Simulation summary

The band of the Si-O stretch of OH bonded to Si (3 modes per cell) at the reacting site before the step O-H* + Si(nPr)(OMe)3 → O-Si(nPr)(OMe)2* + MeOH on amorphous SiO2 with 4.1 OH/nm² (lateral cell size 1.5 nm²) was studied in rev-vdW-DF2 (remark: one small patch, and a learned potential made the glass), where its mean length of the stretching bonds equals 1.641 Å.